r2SCAN predicts that the (113) surface of ScPt5Ge (P4/mmm) has a surface energy per unit area of 1.81 J m⁻². LDA predicts that Ni at an interstitial site in Al3N4Y (Cm, no. 8) has an Eb of one added Ni atom of -1.72 eV, a relaxation volume of one Ni interstitial of 18.1 Å³ and a difference in total cell magnetic moment (with minus without one interstitial Ni atom) of 0.00 Bohr magnetons. PET-MAD gives the (001) surface of Rh3TiZr2 (Immm, no. 71) an adsorption energy of intact CO from a machine-learned potential, with geometries optimized by the same potential of -1.63 eV. r2SCAN gives AlC6Ga2Zr4 (P6_3/mmc, no. 194) (spin-unpolarized) an E_f of -0.54 eV/atom.